Calculations on an interstitial Sb atom in As1 Ga1 (lowest-energy state along the hop path) with r²SCAN (remark: a rival form or path lies close; this method missed its lab check) yield a lowest principal elastic dipole moment at charge +1 and EF = Ev (positive sign: defect expands the lattice) of 12.5 eV, a second-largest principal value of the elastic dipole tensor Pij at q = +1 with the Fermi level at the valence band edge (positive sign for expansion) of 15.8 eV and a largest elastic dipole eigenvalue at charge +1, Fermi energy at the valence-band maximum (positive if the lattice expands) of 27.1 eV.
Calculations on a vacancy–Si defect pair (V_{B}–Si_{B}) in B1 N1 in F4̄3m, cubic (ground-state structure at each charge state q) with DD-r²SCAN (remark: not checked against measurements) yield a lowest principal elastic dipole moment at charge -2 and EF = Ev (positive sign: defect expands the lattice) of 17.5 eV, a second-largest principal value of the elastic dipole tensor Pij at q = -2 with the Fermi level at the valence band edge (positive sign for expansion) of 24.5 eV and a largest elastic dipole eigenvalue at charge -2, Fermi energy at the valence-band maximum (positive if the lattice expands) of 27.8 eV.
Calculations on F on O's site next to Ge on Si's site in alpha-quartz SiO2 in P3221 (in its lowest form at each charge) with DD-r²SCAN (remark: not checked against measurements) yield a lowest principal elastic dipole moment at charge +1 and EF = Ev (positive sign: defect expands the lattice) of -1.8 eV, a second-largest principal value of the elastic dipole tensor Pij at q = +1 with the Fermi level at the valence band edge (positive sign for expansion) of -0.3 eV and a largest elastic dipole eigenvalue at charge +1, Fermi energy at the valence-band maximum (positive if the lattice expands) of 1.2 eV.
Calculations on a W–N defect pair (W_{Hf}–N_{O}) in Hf1 O4 Zr1 in Pc, monoclinic (ordered alloy, lowest-energy configuration for each charge state) with DD-r²SCAN (remark: the supercell may bias an open shell's anisotropy; not checked against measurements) yield a P_min (q = 0), lowest principal value of the elastic dipole tensor Pij (P > 0 for expansion) of -1.9 eV, a second-largest principal component of the elastic dipole tensor for charge state 0 (positive if the defect expands the lattice) of 1.3 eV and a largest eigenvalue of the defect force-dipole tensor at charge 0 (positive when the defect expands the lattice) of 7.2 eV.
With HSE06, we obtain for a Ca–C defect pair (Ca_{Al}–C_{Al}) in α-Al₂O₃ in R3̄c, rhombohedral (ground-state structure at each charge state q) (remark: the supercell may bias an open shell's anisotropy; not checked against measurements) a lowest principal elastic dipole moment at charge -1 and EF = Ev (positive sign: defect expands the lattice) of 10.5 eV, a second-largest principal value of the elastic dipole tensor Pij at q = -1 with the Fermi level at the valence band edge (positive sign for expansion) of 24.0 eV and a largest elastic dipole eigenvalue at charge -1, Fermi energy at the valence-band maximum (positive if the lattice expands) of 37.9 eV.
Calculations on a H–Ta defect pair (Hᵢ–Ta_{Zr}) in m-ZrO₂ (ground-state structure at each charge state q) with HSE06 (remark: the supercell may bias an open shell's anisotropy; not checked against measurements) yield a lowest principal elastic dipole moment at charge -1 and EF = Ev (positive sign: defect expands the lattice) of -6.8 eV, a second-largest principal value of the elastic dipole tensor Pij at q = -1 with the Fermi level at the valence band edge (positive sign for expansion) of 1.0 eV and a largest elastic dipole eigenvalue at charge -1, Fermi energy at the valence-band maximum (positive if the lattice expands) of 4.0 eV.
With r²SCAN, we obtain for Mg on Hf's site next to Nb on Hf's site in monoclinic HfO2 in P21/c (in its lowest form at each charge) (remark: not checked against measurements) a lowest principal elastic dipole moment at charge -1 and EF = Ev (positive sign: defect expands the lattice) of -8.0 eV, a second-largest principal value of the elastic dipole tensor Pij at q = -1 with the Fermi level at the valence band edge (positive sign for expansion) of -4.6 eV and a largest elastic dipole eigenvalue at charge -1, Fermi energy at the valence-band maximum (positive if the lattice expands) of -1.1 eV.
Calculations on a substitutional Os impurity in Ge (ground-state structure at each charge state q) with DD-r²SCAN yield a lowest principal elastic dipole moment at charge -1 and EF = Ev (positive sign: defect expands the lattice) of -2.3 eV, a second-largest principal value of the elastic dipole tensor Pij at q = -1 with the Fermi level at the valence band edge (positive sign for expansion) of -2.1 eV and a largest elastic dipole eigenvalue at charge -1, Fermi energy at the valence-band maximum (positive if the lattice expands) of 3.1 eV.
With DD-r²SCAN, we obtain for an O–Ca defect pair (O_{N}–Ca_{Al}) in Al1 N1 (ground-state structure at each charge state q) (remark: not checked against measurements) a lowest principal elastic dipole moment at charge +1 and EF = Ev (positive sign: defect expands the lattice) of 10.6 eV, a second-largest principal value of the elastic dipole tensor Pij at q = +1 with the Fermi level at the valence band edge (positive sign for expansion) of 14.1 eV and a largest elastic dipole eigenvalue at charge +1, Fermi energy at the valence-band maximum (positive if the lattice expands) of 17.2 eV.
Calculations on Al on Sn's site next to Al on Sn's site in rutile SnO2 in P42/mnm (in its lowest form at each charge) with HSE06 (remark: the supercell may bias an open shell's anisotropy; not checked against measurements) yield a lowest principal elastic dipole moment at charge -1 and EF = Ev (positive sign: defect expands the lattice) of -26.3 eV, a second-largest principal value of the elastic dipole tensor Pij at q = -1 with the Fermi level at the valence band edge (positive sign for expansion) of -21.5 eV and a largest elastic dipole eigenvalue at charge -1, Fermi energy at the valence-band maximum (positive if the lattice expands) of -11.3 eV.
With HSE06, we obtain for a vacancy–Si defect pair (V_{B}–Si_{As}) in cubic BAs in F4̄3m, cubic (ground-state structure at each charge state q) (remark: not checked against measurements) a lowest principal elastic dipole moment at charge -1 and EF = Ev (positive sign: defect expands the lattice) of -10.9 eV, a second-largest principal value of the elastic dipole tensor Pij at q = -1 with the Fermi level at the valence band edge (positive sign for expansion) of -3.7 eV and a largest elastic dipole eigenvalue at charge -1, Fermi energy at the valence-band maximum (positive if the lattice expands) of 5.1 eV.
Calculations on a vacancy–Ge defect pair (V_{Y}–Ge_{Y}) in cubic Y₂O₃ in Ia3̄, cubic (ground-state structure at each charge state q) with r²SCAN (remark: not checked against measurements) yield a lowest principal elastic dipole moment at charge -2 and EF = Ev (positive sign: defect expands the lattice) of -8.0 eV, a second-largest principal value of the elastic dipole tensor Pij at q = -2 with the Fermi level at the valence band edge (positive sign for expansion) of 3.8 eV and a largest elastic dipole eigenvalue at charge -2, Fermi energy at the valence-band maximum (positive if the lattice expands) of 15.9 eV.